Simulation summary

According to HSE06 hybrid DFT, a Si dangling bond (backed by three N) with P in place of the Si near the interface of Si3N4 on the polar faces of GaN (1.0 Å into the amorphous Si3N4 from interface 2, the N face, (000-1), of GaN against Si3N4) (remark: one site in one model; this method missed its lab check) has an isotropic P-31 hyperfine coupling of the atom with the most spin (charge state +1) of 1942.7 MHz.
According to HSE06 hybrid DFT, a Ge dangling bond (backed by two Ge and one O) with P in place of the Ge near the interface of Al2O3 on Ge(001) (0.8 Å into the Ge from interface 1, the upper (001) face of Ge against Al2O3) (remark: one site in one model; this method missed its lab check) has an isotropic P-31 hyperfine coupling of the atom with the most spin (charge state -1) of 76.4 MHz.